First-principles data

Rh(110)/monolayer GaTe contact by r2SCAN+rVV10 with HSE06 band edges (remark: the sheet didn't stay whole; this method failed a lab check: a barrier's change between two contacts, against spectra) → n-type barrier height 0.851 eV, p-type barrier height 1.272 eV